Q: What does RPBE//rev-vdW-DF2 give for the reaction Cu(CH3NC(CH3)NCH2)* → Cu* + CH3NC(CH3)NCH2* on Cu(111)?
A: The reaction barrier measured from the adsorbed reactant is 0.62 eV.

Task: estimate the PBEsol on HSE06 geometries result for the Pb(Hf) defect in monoclinic HfO₂ (charge -1, spin 1/2, about C1 symmetry, nucleus: Hf with 7 O at 1.99 to 2.25 Å, 3.93 Å from the atom with the most spin) (remark: this charge is never the stable one).
Answer: net unpaired spin inside the atomic Voronoi polyhedron 0.009 electrons